First-principles data

| Compound | Symmetry | Case | Theory | Remark | Result |
|---|---|---|---|---|---|
| anatase (TiO₂) | - | Fe on the Ti site, q = +1, S = 3/2, near-D2d symmetry | HSE06 | a lower, rearranged state exists | total net spin on iron atoms 2.88 electrons; total net spin on oxygen atoms 0.08 electrons; total net spin on titanium atoms 0.04 electrons |
| beta-Ga₂O₃ | C2/m, monoclinic | Fe on the Ga site, Q = +1, S = 2, Ga site, CN 6, avg. d(Ga–O) = 2.00 Å, ~C1 | HSE06 | the ground state is unsure | total net spin on iron atoms 3.64 electrons; total net spin on gallium atoms 0.04 electrons; total net spin on oxygen atoms 0.32 electrons |
| wurtzite GaN | - | Fe on the Ga site, 0 charge state, S = 5/2, near-C3v symmetry | HSE06 | - | total net spin on iron atoms 4.14 electrons; total net spin on gallium atoms 0.11 electrons; total net spin on nitrogen atoms 0.76 electrons |